When Pb2HfSnO6 (lead hafnium tin oxide) (P4/m) ((001) plane strained biaxially by -2.25%, remaining dimensions unchanged) is calculated with PBEsol, the mean distance to the nearest neighbour is 2.142 Å, the shortest distance from O to its first shell of neighbours is 2.009 Å and the longest distance from O to its first shell of neighbours is 2.081 Å. When indium(I) oxide (In2O) (Pn-3m) is calculated with MACE-MPA-0 (machine-learned potential) (remark: without LO-TO splitting), the highest zone-center phonon is 236 cm⁻¹. When rock-salt indium(III) nitride (Fm-3m) (relaxed from Cmcm) is calculated with LDA, the formation energy is -0.20 eV per atom. In the lab, InN (wurtzite, P63mc) shows a formation enthalpy of -4.6 kcal/mol (298 K). When LiBr2F (P4/mmm) is calculated with LDA, the formation energy is -1.36 eV per atom.